Calculated properties

compound; space group; functional; remark; mean atomic volume [Å³ per atom]
MgMn₃AuSn; R3m; HSE06; "not the ground state; doubtful"; 15.0
BaSrAu₄O₄; I4̄m2; MACE-MPA-0 (machine-learned potential); -; 18.5